Simulation summary

At the Boltzmann transport at a constant relaxation time (r2SCAN's bands fitted to HSE06's, with spin-orbit coupling) level, As4 Pb1 Si1 Zn2 in I-4 (temperature: 900, bands: hse06) shows a Seebeck coefficient without doping at 900 K of -173 μV/K.